Relaxed structures from a DFT study of O on C's site at the coherent twin boundary on (111) in C (Fd-3m)

They can include metastable forms and reference structures, such as a clean host or a free molecule. Learned potentials proposed many of the starting structures, and made any amorphous part.

A guest at one site (C431O), relaxed in r2SCAN:
432
Lattice="7.5515 -4.3599 0 0 8.7197 0 0 0 37.0507" pbc="T T T"
C 3.777 -2.178 1.504
C 6.286 -2.172 1.488
C 2.521 0.001 1.492
C 5.034 0.003 1.503
C 7.551 0.003 1.502
C 1.259 2.188 1.49
C 3.783 2.188 1.488
C 6.293 2.182 1.504
C 2.518 4.363 1.502
C 5.035 4.363 1.503
C 7.548 4.361 1.492
C 1.259 6.534 1.489
C 5.037 -2.904 2.016
C 7.537 -2.892 1.989
C 3.776 -0.725 2.016
C 6.292 -0.723 2.015
C 2.532 1.467 1.989
C 5.032 1.456 2.016
C 1.259 3.638 2.014
C 3.777 3.637 2.015
C 6.293 3.635 2.016
C -0.001 5.815 2.016
C 2.518 5.815 2.016
C 1.259 7.976 1.991
C 1.259 -0.722 3.532
C 0.004 1.461 3.532
C 2.514 1.461 3.532
C 5.043 -2.905 3.564
C 3.774 -0.726 3.563
C 6.295 -0.725 3.562
C 5.026 1.454 3.564
C 1.259 3.638 3.56
C 3.774 3.635 3.562
C 6.295 3.634 3.563
C -0.001 5.818 3.562
C 2.518 5.818 3.562
C 1.259 0.738 3.798
C 6.313 -3.635 4.076
C 5.038 -1.452 4.078
C 2.517 -1.448 4.077
C 3.756 0.725 4.076
C 6.286 0.73 4.077
C 0.006 2.911 4.075
C 2.512 2.911 4.075
C 5.031 2.908 4.078
C 1.259 5.091 4.077
C 3.783 5.09 4.077
C 0.001 7.272 4.077
C 6.339 -3.637 5.623
C 5.04 -1.458 5.623
C 3.73 0.723 5.623
C 6.271 0.733 5.623
C 0.003 2.932 5.626
C 2.515 2.932 5.626
C 5.029 2.902 5.623
C 7.541 2.872 5.631
C 1.259 5.088 5.623
C 3.798 5.092 5.623
C 2.528 7.232 5.631
O 1.259 0.457 5.812
C 6.312 -2.182 6.141
C 5.016 -0.006 6.141
C 7.531 0.022 6.137
C 3.757 2.178 6.141
C 6.276 2.167 6.14
C 2.538 4.381 6.137
C 5.054 4.353 6.141
C 1.259 6.519 6.144
C 3.793 6.527 6.14
C 2.516 -0.087 6.2
C 1.259 2.441 6.222
C 0.002 8.633 6.2
C 6.298 -2.184 7.682
C 2.525 -0.023 7.713
C 5.03 -0.005 7.685
C 7.546 0.004 7.687
C 1.259 2.206 7.688
C 3.772 2.176 7.682
C 6.286 2.173 7.687
C 7.544 4.337 7.713
C 2.523 4.364 7.687
C 5.039 4.355 7.685
C 1.259 6.527 7.691
C 3.783 6.533 7.687
C 3.783 -0.737 8.217
C 6.293 -0.729 8.201
C 5.03 1.448 8.202
C 7.547 1.449 8.206
C 0.002 1.452 8.196
C 2.515 1.452 8.196
C 1.259 3.648 8.227
C 3.776 3.631 8.201
C 6.286 3.622 8.217
C 2.522 5.809 8.206
C 5.039 5.808 8.202
C 1.259 7.976 8.223
C 3.78 -0.733 9.776
C 6.294 -0.729 9.769
C 5.032 1.449 9.769
C 0.002 1.452 9.767
C 2.516 1.452 9.767
C 7.549 1.451 9.773
C 1.259 3.641 9.779
C 3.776 3.631 9.769
C 6.289 3.627 9.776
C 2.52 5.811 9.773
C 5.037 5.809 9.769
C 1.259 7.985 9.779
C 6.294 -2.183 10.285
C 2.518 -0.003 10.289
C 5.036 -0.003 10.289
C 7.55 0 10.292
C 1.259 2.18 10.286
C 3.775 2.177 10.285
C 6.291 2.176 10.29
C 2.519 4.36 10.292
C 5.033 4.357 10.289
C 1.259 6.535 10.292
C 3.778 6.536 10.29
C 0 8.717 10.289
C 6.294 -2.182 11.826
C 2.518 -0.002 11.827
C 5.035 -0.002 11.828
C 7.55 -0.002 11.829
C 1.259 2.178 11.826
C 3.775 2.177 11.826
C 6.292 2.177 11.828
C 2.519 4.358 11.829
C 5.034 4.358 11.828
C 1.259 6.536 11.829
C 3.777 6.536 11.828
C 0 8.718 11.827
C 5.035 -1.456 12.341
C 1.259 0.725 12.34
C 3.776 0.724 12.34
C 6.293 0.724 12.343
C 0 2.904 12.34
C 2.518 2.904 12.34
C 5.034 2.904 12.341
C 1.259 5.084 12.342
C 3.777 5.084 12.343
C 6.293 5.084 12.34
C 0 7.264 12.341
C 2.518 7.264 12.341
C 5.035 -1.455 13.881
C 1.259 0.725 13.88
C 3.776 0.725 13.88
C 6.293 0.725 13.882
C 0 2.904 13.88
C 2.517 2.904 13.88
C 5.034 2.904 13.881
C 1.259 5.084 13.881
C 3.776 5.085 13.882
C 6.293 5.085 13.88
C 0 7.264 13.881
C 2.518 7.264 13.881
C 3.776 -0.729 14.394
C 6.293 -0.729 14.394
C 0 1.451 14.394
C 2.517 1.451 14.394
C 5.034 1.451 14.394
C 1.259 3.631 14.394
C 3.776 3.631 14.394
C 6.293 3.631 14.394
C 0 5.811 14.394
C 2.517 5.811 14.394
C 5.035 5.811 14.394
C 1.259 7.991 14.394
C 3.776 -0.728 15.934
C 6.293 -0.728 15.934
C 0 1.452 15.934
C 2.517 1.452 15.934
C 5.034 1.452 15.934
C 1.259 3.631 15.934
C 3.776 3.632 15.934
C 6.293 3.632 15.934
C 0 5.812 15.934
C 2.517 5.812 15.934
C 5.035 5.812 15.934
C 1.259 7.991 15.934
C 6.293 -2.181 16.447
C 2.517 -0.002 16.447
C 5.035 -0.002 16.447
C 1.259 2.178 16.447
C 3.776 2.178 16.447
C 6.293 2.178 16.447
C 0 4.358 16.447
C 2.517 4.358 16.447
C 5.035 4.358 16.447
C 1.259 6.538 16.447
C 3.776 6.538 16.447
C 0 8.718 16.447
C 6.293 -2.181 17.987
C 2.517 -0.001 17.987
C 5.035 -0.001 17.987
C 1.259 2.179 17.987
C 3.776 2.179 17.987
C 6.293 2.179 17.987
C 0 4.359 17.987
C 2.517 4.359 17.987
C 5.035 4.359 17.987
C 1.259 6.539 17.987
C 3.776 6.539 17.987
C 0 8.718 17.987
C 5.035 -1.454 18.5
C 1.259 0.725 18.5
C 3.776 0.725 18.5
C 6.293 0.726 18.5
C 0 2.905 18.5
C 2.517 2.905 18.5
C 5.035 2.905 18.5
C 1.259 5.085 18.5
C 3.776 5.085 18.5
C 6.293 5.085 18.5
C 0 7.265 18.5
C 2.517 7.265 18.5
C 6.293 -3.634 20.04
C 2.517 -1.454 20.04
C 5.035 -1.454 20.04
C 1.259 0.726 20.04
C 3.776 0.726 20.04
C 6.293 0.726 20.04
C 0 2.906 20.04
C 2.517 2.906 20.04
C 5.035 2.906 20.04
C 1.259 5.086 20.04
C 3.776 5.086 20.04
C 0 7.266 20.04
C 5.035 -2.907 20.553
C 1.259 -0.727 20.553
C 3.776 -0.727 20.553
C 6.293 -0.727 20.553
C 0 1.453 20.553
C 2.517 1.453 20.553
C 5.035 1.453 20.553
C 1.259 3.632 20.553
C 3.776 3.632 20.553
C 6.293 3.632 20.553
C 0 5.812 20.553
C 2.517 5.812 20.553
C 5.035 -2.907 22.093
C 1.259 -0.727 22.093
C 3.776 -0.727 22.093
C 6.293 -0.727 22.093
C 0 1.453 22.093
C 2.517 1.453 22.093
C 5.035 1.453 22.093
C 1.259 3.633 22.093
C 3.776 3.633 22.093
C 6.293 3.633 22.093
C 0 5.813 22.093
C 2.517 5.813 22.093
C 3.776 -2.18 22.606
C 6.293 -2.18 22.606
C 0 0 22.606
C 2.517 0 22.606
C 5.035 0 22.606
C 1.259 2.18 22.606
C 3.776 2.18 22.606
C 6.293 2.18 22.606
C 0 4.36 22.606
C 2.517 4.36 22.606
C 5.035 4.36 22.606
C 1.259 6.539 22.606
C 3.776 -2.18 24.146
C 6.293 -2.18 24.146
C 0 0 24.146
C 2.517 0 24.146
C 5.035 0 24.146
C 1.259 2.18 24.146
C 3.776 2.18 24.146
C 6.293 2.18 24.146
C 0 4.36 24.146
C 2.517 4.36 24.146
C 5.035 4.36 24.146
C 1.259 6.54 24.146
C 6.293 -3.633 24.66
C 2.517 -1.453 24.66
C 5.035 -1.453 24.66
C 1.259 0.727 24.66
C 3.776 0.727 24.66
C 6.293 0.727 24.66
C 0 2.907 24.66
C 2.517 2.907 24.66
C 5.035 2.907 24.66
C 1.259 5.087 24.66
C 3.776 5.087 24.66
C 0 7.266 24.66
C 6.293 -3.633 26.198
C 2.517 -1.453 26.198
C 5.035 -1.453 26.198
C 1.259 0.727 26.198
C 3.776 0.727 26.198
C 6.293 0.727 26.198
C 0 2.907 26.198
C 2.517 2.907 26.198
C 5.035 2.907 26.198
C 1.259 5.087 26.198
C 3.776 5.087 26.198
C 0 7.267 26.198
C 5.035 -2.906 26.715
C 1.259 -0.726 26.715
C 3.776 -0.726 26.715
C 6.293 -0.726 26.715
C 0 1.454 26.715
C 2.517 1.454 26.715
C 5.035 1.454 26.715
C 1.259 3.634 26.715
C 3.776 3.634 26.715
C 6.293 3.634 26.715
C 0 5.814 26.715
C 2.517 5.814 26.715
C 5.035 -2.906 28.279
C 1.259 -0.726 28.279
C 3.776 -0.726 28.279
C 6.293 -0.726 28.279
C 0 1.454 28.279
C 2.517 1.454 28.279
C 5.035 1.454 28.279
C 1.259 3.634 28.279
C 3.776 3.634 28.279
C 6.293 3.634 28.279
C 0 5.814 28.279
C 2.517 5.814 28.279
C 6.293 -3.632 28.796
C 2.517 -1.452 28.796
C 5.035 -1.452 28.796
C 1.259 0.728 28.796
C 3.776 0.728 28.796
C 6.293 0.728 28.796
C 0 2.907 28.796
C 2.517 2.907 28.796
C 5.035 2.908 28.796
C 1.259 5.087 28.796
C 3.776 5.087 28.796
C 0 7.267 28.796
C 6.293 -3.632 30.334
C 2.517 -1.452 30.334
C 5.035 -1.452 30.334
C 1.259 0.728 30.334
C 3.776 0.728 30.334
C 6.293 0.728 30.334
C 0 2.908 30.334
C 2.517 2.908 30.334
C 5.035 2.908 30.334
C 1.259 5.088 30.334
C 3.776 5.088 30.334
C 0 7.268 30.334
C 3.776 -2.179 30.848
C 6.293 -2.179 30.848
C 0 0.001 30.848
C 2.517 0.001 30.848
C 5.035 0.001 30.848
C 1.259 2.181 30.848
C 3.776 2.181 30.848
C 6.293 2.181 30.848
C 0 4.361 30.848
C 2.517 4.361 30.848
C 5.035 4.361 30.848
C 1.259 6.541 30.848
C 3.776 -2.178 32.387
C 6.293 -2.178 32.388
C 0 0.002 32.387
C 2.517 0.002 32.387
C 5.034 0.002 32.387
C 1.259 2.181 32.387
C 3.776 2.182 32.388
C 6.293 2.182 32.387
C 0 4.361 32.387
C 2.518 4.361 32.387
C 5.035 4.362 32.387
C 1.259 6.541 32.388
C 5.034 -2.905 32.901
C 1.259 -0.725 32.901
C 3.776 -0.725 32.9
C 6.293 -0.725 32.901
C 0 1.455 32.901
C 2.517 1.455 32.901
C 5.035 1.455 32.901
C 1.259 3.635 32.9
C 3.776 3.635 32.901
C 6.293 3.635 32.9
C 0 5.815 32.901
C 2.517 5.815 32.901
C 5.034 -2.904 34.441
C 1.259 -0.725 34.441
C 3.776 -0.724 34.44
C 6.292 -0.724 34.441
C 0 1.456 34.441
C 2.518 1.456 34.441
C 5.035 1.456 34.441
C 1.259 3.635 34.439
C 3.777 3.636 34.441
C 6.294 3.635 34.44
C 0 5.815 34.441
C 2.518 5.815 34.441
C 6.292 -3.631 34.953
C 2.518 -1.452 34.954
C 5.033 -1.45 34.953
C 1.259 0.729 34.954
C 3.777 0.729 34.953
C 6.293 0.729 34.955
C 0 2.909 34.953
C 2.518 2.909 34.953
C 5.036 2.91 34.953
C 1.259 5.087 34.953
C 3.776 5.089 34.955
C 0 7.268 34.954
C 6.292 -3.63 36.493
C 2.518 -1.453 36.494
C 5.032 -1.45 36.492
C 7.55 -1.449 36.492
C 1.259 0.729 36.495
C 3.778 0.73 36.493
C 6.293 0.729 36.496
C 2.519 2.91 36.492
C 5.037 2.91 36.492
C 1.259 5.087 36.492
C 3.776 5.089 36.496
C 0 7.267 36.494
C 7.55 -4.359 37.006
C 3.776 -2.178 37.01
C 6.288 -2.174 37.002
C 2.519 0.001 37.006
C 5.034 0.003 37.01
C 1.259 2.185 37.004
C 3.781 2.186 37.002
C 6.293 2.182 37.01
C 0 4.362 37.009
C 2.518 4.362 37.009
C 5.035 4.363 37.01
C 1.259 6.536 37.003

A guest at one site (C431O), relaxed in r2SCAN:
432
Lattice="7.5515 -4.3599 0 0 8.7197 0 0 0 37.0507" pbc="T T T"
C 6.313 -2.193 1.52
C 2.536 -0.012 1.502
C 5.052 -0.011 1.509
C 1.277 2.17 1.512
C 3.796 2.172 1.501
C 6.309 2.171 1.509
C 0.015 4.349 1.512
C 2.531 4.348 1.509
C 5.049 4.35 1.512
C 1.274 6.524 1.501
C 3.793 6.528 1.509
C 0.016 8.707 1.512
C 3.794 -0.739 2.019
C 6.31 -0.739 2.028
C 0.026 1.437 2.039
C 2.543 1.447 2.008
C 5.053 1.445 2.02
C 1.272 3.623 2.027
C 3.79 3.624 2.024
C 6.307 3.624 2.027
C 0.014 5.804 2.024
C 2.532 5.799 2.02
C 5.052 5.802 2.028
C 1.276 7.971 2.008
C 2.554 1.447 3.538
C 1.282 7.962 3.538
C 5.053 -2.918 3.571
C 3.796 -0.74 3.558
C 6.31 -0.739 3.571
C 0.034 1.432 3.604
C 5.054 1.446 3.56
C 1.269 3.625 3.57
C 3.785 3.624 3.568
C 6.304 3.626 3.57
C 0.011 5.808 3.568
C 2.532 5.798 3.56
C 1.343 0.676 4.018
C 5.05 -1.464 4.081
C 3.805 0.718 4.066
C 6.305 0.72 4.081
C 0.02 2.896 4.098
C 2.521 2.9 4.085
C 5.04 2.899 4.082
C 1.267 5.083 4.082
C 3.786 5.077 4.081
C 6.311 5.072 4.098
C 2.537 7.243 4.066
C 0.006 7.265 4.085
O 1.488 0.592 5.427
C 5.041 -1.459 5.624
C 7.547 -1.43 5.641
C 3.806 0.72 5.609
C 6.283 0.729 5.626
C 2.508 2.932 5.636
C 5.019 2.904 5.625
C 7.524 2.9 5.636
C 1.252 5.099 5.625
C 3.768 5.091 5.626
C 6.269 5.076 5.641
C 2.537 7.241 5.609
C 6.292 -2.181 6.146
C 2.585 -0.041 6.072
C 5.044 -0.004 6.134
C 7.53 0.029 6.142
C 3.762 2.179 6.139
C 6.268 2.162 6.139
C 2.518 4.388 6.139
C 4.998 4.362 6.142
C 3.783 6.531 6.134
C 1.251 6.55 6.139
C 1.244 2.438 6.237
C 7.32 4.241 6.237
C 2.482 0.019 7.64
C 3.763 -2.173 7.676
C 6.279 -2.174 7.683
C 5.021 0.005 7.676
C 7.534 0.016 7.688
C 1.239 2.213 7.691
C 3.76 2.185 7.677
C 6.272 2.182 7.687
C 2.503 4.375 7.687
C 5.01 4.365 7.688
C 7.512 4.358 7.691
C 1.244 6.549 7.677
C 7.533 -2.897 8.196
C 3.755 -0.716 8.178
C 6.277 -0.719 8.2
C 2.495 1.467 8.18
C 5.016 1.457 8.199
C 7.533 1.464 8.201
C 3.756 3.642 8.201
C 6.259 3.633 8.227
C 1.241 3.661 8.227
C 2.504 5.825 8.199
C 5.018 5.821 8.2
C 1.235 8.003 8.18
C 7.533 -2.897 9.762
C 1.241 -0.716 9.755
C 3.754 -0.716 9.754
C 6.275 -0.718 9.765
C 2.498 1.461 9.755
C 5.016 1.459 9.764
C 7.534 1.464 9.767
C 3.756 3.641 9.767
C 6.266 3.637 9.777
C 1.241 3.652 9.777
C 2.501 5.824 9.764
C 5.017 5.822 9.765
C 3.758 -2.169 10.278
C 6.276 -2.172 10.282
C 2.498 0.009 10.273
C 5.015 0.008 10.278
C 7.533 0.012 10.288
C 1.241 2.19 10.279
C 3.757 2.186 10.279
C 6.274 2.186 10.287
C 2.501 4.371 10.287
C 5.013 4.368 10.288
C 7.533 4.368 10.279
C 1.242 6.551 10.279
C 3.76 -2.17 11.82
C 6.277 -2.172 11.821
C 2.501 0.008 11.817
C 5.017 0.007 11.82
C 7.534 0.009 11.824
C 1.243 2.187 11.82
C 3.759 2.186 11.82
C 6.276 2.186 11.824
C 2.502 4.369 11.824
C 5.016 4.368 11.824
C 7.536 4.367 11.82
C 1.243 6.549 11.82
C 2.502 -1.445 12.333
C 5.019 -1.446 12.334
C 7.536 -1.446 12.335
C 1.243 0.734 12.333
C 3.759 0.733 12.333
C 6.276 0.733 12.337
C 2.502 2.914 12.335
C 5.018 2.913 12.336
C 7.536 2.914 12.335
C 1.243 5.095 12.336
C 3.76 5.095 12.337
C 6.278 5.094 12.335
C 5.021 -1.447 13.876
C 7.538 -1.447 13.876
C 1.245 0.733 13.875
C 3.762 0.733 13.875
C 6.278 0.732 13.877
C 2.503 2.913 13.876
C 5.02 2.913 13.876
C 7.538 2.913 13.876
C 1.245 5.094 13.876
C 3.762 5.094 13.877
C 6.28 5.093 13.876
C 2.504 7.273 13.875
C 7.539 -2.901 14.389
C 3.763 -0.721 14.389
C 6.28 -0.721 14.39
C 2.504 1.459 14.389
C 5.021 1.459 14.39
C 7.538 1.459 14.39
C 1.246 3.639 14.389
C 3.762 3.639 14.39
C 6.28 3.639 14.389
C 2.504 5.82 14.39
C 5.021 5.819 14.39
C 1.246 7.999 14.389
C 7.54 -2.902 15.93
C 3.764 -0.722 15.93
C 6.282 -0.722 15.931
C 2.506 1.458 15.93
C 5.023 1.458 15.931
C 7.54 1.458 15.931
C 1.247 3.638 15.93
C 3.764 3.638 15.931
C 6.282 3.638 15.93
C 2.506 5.818 15.931
C 5.023 5.818 15.931
C 1.247 7.998 15.93
C 6.282 -2.175 16.444
C 2.507 0.005 16.444
C 5.024 0.004 16.444
C 7.541 0.005 16.444
C 1.248 2.184 16.444
C 3.765 2.184 16.444
C 6.282 2.184 16.444
C 2.506 4.365 16.444
C 5.024 4.364 16.444
C 7.541 4.364 16.444
C 1.248 6.544 16.444
C 3.765 6.544 16.444
C 6.284 -2.177 17.985
C 2.508 0.003 17.985
C 5.026 0.003 17.985
C 7.543 0.003 17.985
C 1.25 2.183 17.985
C 3.767 2.183 17.985
C 6.284 2.183 17.985
C 2.508 4.363 17.985
C 5.026 4.363 17.985
C 7.543 4.363 17.985
C 1.25 6.543 17.985
C 3.767 6.543 17.985
C 5.026 -1.45 18.499
C 7.543 -1.45 18.499
C 1.25 0.73 18.499
C 3.768 0.73 18.499
C 6.285 0.73 18.499
C 2.509 2.91 18.499
C 5.026 2.91 18.499
C 7.543 2.91 18.499
C 1.25 5.09 18.499
C 3.768 5.09 18.499
C 6.285 5.09 18.499
C 2.509 7.27 18.499
C 5.028 -1.451 20.04
C 7.545 -1.451 20.04
C 1.252 0.729 20.04
C 3.77 0.729 20.04
C 6.287 0.729 20.04
C 2.511 2.909 20.04
C 5.028 2.909 20.04
C 7.545 2.909 20.04
C 1.252 5.088 20.04
C 3.77 5.088 20.04
C 6.287 5.088 20.04
C 2.511 7.268 20.04
C 7.546 -2.905 20.553
C 3.77 -0.725 20.553
C 6.287 -0.725 20.553
C 2.512 1.455 20.553
C 5.029 1.455 20.553
C 7.546 1.455 20.553
C 1.253 3.635 20.553
C 3.77 3.635 20.553
C 6.287 3.635 20.553
C 2.512 5.815 20.553
C 5.029 5.815 20.553
C 1.253 7.995 20.553
C 7.548 -2.906 22.094
C 3.772 -0.726 22.094
C 6.289 -0.726 22.094
C 2.514 1.454 22.094
C 5.031 1.454 22.094
C 7.548 1.454 22.094
C 1.255 3.634 22.094
C 3.772 3.634 22.094
C 6.289 3.634 22.094
C 2.514 5.814 22.094
C 5.031 5.814 22.094
C 1.255 7.994 22.094
C 6.29 -2.18 22.608
C 2.514 0 22.608
C 5.031 0 22.608
C 7.548 0 22.608
C 1.256 2.18 22.608
C 3.773 2.18 22.608
C 6.29 2.18 22.608
C 2.514 4.36 22.608
C 5.031 4.36 22.608
C 7.548 4.36 22.608
C 1.256 6.54 22.608
C 3.773 6.54 22.608
C 6.292 -2.181 24.149
C 2.516 -0.001 24.149
C 5.033 -0.001 24.149
C 7.55 -0.001 24.149
C 1.258 2.179 24.149
C 3.775 2.179 24.149
C 6.292 2.179 24.149
C 2.516 4.359 24.149
C 5.033 4.359 24.149
C 7.55 4.359 24.149
C 1.258 6.539 24.149
C 3.775 6.539 24.149
C 5.034 -1.455 24.663
C 1.258 0.725 24.663
C 3.775 0.725 24.663
C 6.292 0.725 24.663
C 0 2.905 24.663
C 2.517 2.905 24.663
C 5.034 2.905 24.663
C 1.258 5.085 24.663
C 3.775 5.085 24.663
C 6.292 5.085 24.663
C 0 7.265 24.663
C 2.517 7.265 24.663
C 5.036 -1.456 26.202
C 1.26 0.724 26.202
C 3.777 0.724 26.202
C 6.294 0.724 26.202
C 0.001 2.904 26.202
C 2.519 2.904 26.202
C 5.036 2.904 26.202
C 1.26 5.084 26.202
C 3.777 5.084 26.202
C 6.294 5.084 26.202
C 0.001 7.264 26.202
C 2.519 7.264 26.202
C 3.778 -0.729 26.719
C 6.295 -0.729 26.719
C 0.002 1.45 26.719
C 2.519 1.45 26.719
C 5.036 1.451 26.719
C 1.261 3.63 26.719
C 3.778 3.63 26.719
C 6.295 3.63 26.719
C 0.002 5.81 26.719
C 2.519 5.81 26.719
C 5.036 5.81 26.719
C 1.261 7.99 26.719
C 3.78 -0.731 28.284
C 6.297 -0.731 28.284
C 0.004 1.449 28.284
C 2.521 1.449 28.284
C 5.039 1.449 28.284
C 1.263 3.629 28.284
C 3.78 3.629 28.284
C 6.297 3.629 28.284
C 0.004 5.809 28.284
C 2.521 5.809 28.284
C 5.039 5.809 28.284
C 1.263 7.989 28.284
C 5.039 -1.458 28.802
C 1.264 0.722 28.802
C 3.781 0.722 28.802
C 6.298 0.722 28.802
C 0.005 2.902 28.802
C 2.522 2.902 28.802
C 5.039 2.902 28.802
C 1.263 5.082 28.802
C 3.781 5.082 28.802
C 6.298 5.082 28.802
C 0.005 7.262 28.802
C 2.522 7.262 28.802
C 5.041 -1.459 30.341
C 1.265 0.721 30.341
C 3.783 0.721 30.341
C 6.3 0.721 30.341
C 0.007 2.901 30.341
C 2.524 2.901 30.341
C 5.041 2.901 30.341
C 1.265 5.081 30.341
C 3.783 5.081 30.341
C 6.3 5.081 30.341
C 0.007 7.261 30.341
C 2.524 7.261 30.341
C 6.3 -2.186 30.855
C 2.525 -0.006 30.855
C 5.042 -0.006 30.855
C 1.266 2.174 30.855
C 3.783 2.174 30.855
C 6.3 2.174 30.855
C 0.007 4.354 30.855
C 2.525 4.354 30.855
C 5.042 4.354 30.855
C 1.266 6.534 30.855
C 3.783 6.534 30.855
C 0.008 8.714 30.855
C 6.302 -2.187 32.396
C 2.527 -0.007 32.396
C 5.044 -0.007 32.396
C 1.268 2.173 32.396
C 3.785 2.173 32.396
C 6.302 2.173 32.396
C 0.009 4.353 32.396
C 2.526 4.353 32.396
C 5.044 4.353 32.396
C 1.268 6.533 32.396
C 3.785 6.533 32.396
C 0.009 8.713 32.396
C 3.786 -0.734 32.91
C 6.303 -0.734 32.91
C 0.01 1.446 32.91
C 2.527 1.446 32.91
C 5.044 1.446 32.909
C 1.268 3.626 32.909
C 3.786 3.626 32.909
C 6.303 3.626 32.909
C 0.01 5.806 32.909
C 2.527 5.806 32.909
C 5.044 5.806 32.91
C 1.269 7.986 32.91
C 3.788 -0.735 34.451
C 6.305 -0.735 34.451
C 0.012 1.445 34.451
C 2.529 1.445 34.451
C 5.047 1.445 34.45
C 1.27 3.624 34.45
C 3.788 3.625 34.45
C 6.305 3.625 34.45
C 0.012 5.805 34.45
C 2.529 5.804 34.45
C 5.046 5.805 34.451
C 1.271 7.985 34.451
C 5.048 -1.463 34.966
C 1.271 0.718 34.964
C 3.789 0.718 34.964
C 6.305 0.718 34.964
C 0.012 2.898 34.965
C 2.529 2.898 34.964
C 5.047 2.899 34.963
C 1.271 5.077 34.963
C 3.788 5.078 34.964
C 6.305 5.078 34.965
C 0.012 7.258 34.964
C 2.53 7.257 34.964
C 5.05 -1.464 36.508
C 1.272 0.717 36.506
C 3.791 0.717 36.504
C 6.307 0.717 36.505
C 0.014 2.897 36.507
C 2.531 2.897 36.505
C 5.049 2.898 36.503
C 1.272 5.075 36.503
C 3.79 5.076 36.505
C 6.307 5.077 36.507
C 0.014 7.257 36.505
C 2.532 7.255 36.504
C 6.31 -2.192 37.024
C 2.533 -0.011 37.016
C 5.05 -0.01 37.019
C 1.272 2.17 37.02
C 3.793 2.172 37.015
C 6.308 2.171 37.018
C 0.014 4.35 37.02
C 2.531 4.349 37.018
C 5.049 4.35 37.02
C 1.273 6.527 37.015
C 3.791 6.529 37.019
C 0.014 8.71 37.02
